According to ωB97M(2)//PBE0-D3(BJ), the gas-phase reaction Ni(CH2CHCH2)Cp → NiHCp + CH2CCH2 (remark: not checked against measurements; far from the other functionals) has a reaction enthalpy at 298 K of 388.1 kJ/mol.
According to r2SCAN-D4//ωB97X-D3(BJ), gas-phase HI activation by RhCl(CO) through oxidative addition to yield RhHClI(CO) (remark: the same calculation in ωB97M-V missed its lab check on activation energies) has a ΔH‡(298 K) relative to separated reactants on the singlet surface of -57.3 kJ/mol.
According to rev-vdW-DF2, an ordered monolayer of the thiol C12H23F3S (R-SH → RS* + H*, R = 12,12,12-trifluorododecyl, H* on a surface anion) on adsorbate-free anatase TiO2(101) (remark: this kind of calculation missed its lab check; at one density or more, protons moved, so the layer isn't quite the equation's product) has a grafting density giving the lowest per-molecule energy (of 2.58, 3.45 and 3.88) of 2.58 molecules/nm².
At the RPBE level, chlorine at the scandium position (ClSc) in Al3Sc (space group Pm-3m) (remark: not checked against measurements) shows a relative formation energy of Cl (most stable site = 0) under extreme Al-rich conditions, at which a native defect forms at no energy cost of 0.00 eV, a relative formation energy of Cl (most stable site = 0) under extreme Sc-rich conditions, at which a native defect forms at no energy cost of 2.17 eV and a formation energy relative to the most stable Cl site, at the midpoint of the chemical potential range of 0.69 eV.
According to LDA, Ruddlesden-Popper Ba3Zr2O7 (stress-free, space group Cmcm, the ideal Ruddlesden-Popper cell's axes a ≤ b, single domain at 0 K and fixed strain) (remark: functionals give different space groups) has a lowest principal static dielectric constant of 24.3, an intermediate principal static relative permittivity of 41.3 and a static relative permittivity εr (maximum principal value) of 52.0.
At the RPBE level, a vacant O site near the interface of SiO2 on the (001) surface of Si0.5Ge0.5 strained to Si (0.9 Å into the Si0.5Ge0.5 from interface 1, total charge 0, reaction: Si-Si + H2 → Si-H + H-Si) (remark: one path at one site in one model; the reactants have a lower arrangement; not checked against measurements) shows a ΔEIS vs. neutral site + H2(g) of 0.48 eV.
At the r2SCAN+rVV10 level, the reaction Si-H* + MoCl5 → Si-MoCl4* + HCl on Si(100)-(2×1):H with one H per dimer atom (A = 1.18 nm² per cell) shows a final-state (FS) bond length of the new Mo–Si bond of 2.49 Å.
At the r2SCAN + a Boltzmann size-effect model level, Li (space group Fm-3m) ((110) top surface, current in that plane and perpendicular to [1-10], single crystal with fully diffuse surfaces) shows an electrical resistivity as a 5 nm thin film at 295 K of 18.2 μΩ cm, an electrical resistivity as a 10 nm thin film at 295 K of 13.4 μΩ cm and an electrical resistivity as a 20 nm thin film at 295 K of 10.9 μΩ cm.
At the ωB97M-V/SMD//B3LYP-D4 with no outer waters level, [Ga(C4H4O6)(H2O)4]+ in water (octahedral, singlet, ligand bound by 1 alcohol O and 1 carboxyl O, protonated at alcohol O and carboxyl O; ligand, in any protonation state: L-tartrate) shows an E_HOMO of -9.884 eV, an energy of the lowest unoccupied molecular orbital (which may be diffuse) of 0.336 eV, an implicit-solvent free energy of solvation of -544.3 kJ/mol and a dipole moment about the center of mass of 25.44 D.
At the r2SCAN+rVV10 level, a free-standing (001) film of 8 cation layers cut from monoclinic (P21/c) HfO2 (with 2 H2O taken up on each face per 26 Å² cell) (remark: the same calculation in HSE06 missed its lab check; sensitive to the arrangement of H; the k-mesh can miss a band edge) shows an ionisation energy from the bulk band edge (mean of both faces) of 6.29 eV.
At the HSE06 on r2SCAN geometries level, an H atom (of a hydroxyl; nearest O at 1.017 and 1.61 Å; its O has Ga at 1.96 Å (which has 4 O), Zn at 1.99 Å (4 O), Zn at 2.14 Å (4 O)) at interstitial H (charge -1; as a hydroxyl; nearest metals Ga at 2.4 Å, Zn at 2.5 Å, Zn at 2.5 Å, Zn at 2.7 Å and Ga at 2.7 Å) in In-Ga-Zn oxide (amorphous, 1:3:2 metal atomic ratio) (remark: such values missed their lab check, which had only other elements; a learned potential made the glass; metals trap two of the electrons, and in HSE06 such forms are almost never as stable as charge +1; includes a lasting rearrangement of the glass) shows a C_Q (e²qQ/h) of ²H of 0.155 MHz and an asymmetry parameter η of the electric field gradient tensor of 0.04.
At the r2SCAN level, interstitial fluorine at the coincidence-lattice interface between Si-terminated CoSi2(111) and Si-terminated 3C-SiC(111) (minimum-energy site, areal solute density 1/1.10 nm⁻², commensurate 9:13 surface cells, θ = 13.9°, ε(SiC) = 1.5%, 1.5%) (remark: an idealized interface, with no sites tried inside the SiC) shows a shortest F–Si interatomic distance involving the solute of 1.57 Å, an atoms-in-molecules (AIM) charge of the F solute atom of -0.95 e and a Voronoi atomic volume of segregated F of 12.2 Å³.
According to a collision-limit estimate on ωB97M-V//PBE0-D3(BJ), the gas-phase reaction GaHMe2 → GaHMe + Me (remark: not checked against measurements) has a log10 of the upper-bound first-order rate constant (s⁻¹) in the high-pressure limit at 200 °C of -16.8, a log10 of the upper-bound first-order rate constant (s⁻¹) in the high-pressure limit at 300 °C of -10.6 and a log10 of the upper-bound first-order rate constant (s⁻¹) in the high-pressure limit at 400 °C of -6.3.
According to RPBE//rev-vdW-DF2, the conversion of adsorbed H2O and adsorbed bromine into adsorbed HBr and adsorbed OH on Mo(321) has an activation barrier with respect to the separately adsorbed reactants of 1.20 eV.
According to r2SCAN+rVV10, the reaction O-AlMe(OiPr)* → O-AlMe(OH)* + MeCH=CH2 (alkene elimination; following O-H* + AlMe2(OiPr) → O-AlMe(OiPr)* + CH4; the grafted Al is bonded to one O and one OH of the surface) on α-phase Al2O3(0001) surface after hydroxylation, with an areal density of bridging OH of 15.3 nm⁻² (A = 1.37 nm² per surface cell) (remark: not checked against measurements) has an E_rxn to fully separated products of 0.89 eV, a surface reaction energy excluding product desorption of 0.46 eV and a product desorption energy of 0.44 eV.
At the PBEsol + Boltzmann transport with a constant mean free path level, SrGa2 (space group P6/mmm) (r2SCAN structure) (remark: the same calculation in r2SCAN missed its lab check; the mean Hall coefficient's sign depends on the scattering that is assumed; so anisotropic that a polycrystal's value can lie far from the mean) shows a 295 K ordinary Hall coeff. (low field, B along a, − for electrons, + for holes) of -4.29 ×10⁻¹⁰ m³/C, a low-field ordinary RH (295 K, H ∥ c) of 9.72 ×10⁻¹⁰ m³/C and a direction-averaged initial slope dρ_H/dB of the ordinary Hall resistivity at 295 K (negative if electron-like) of 0.382 ×10⁻¹⁰ m³/C.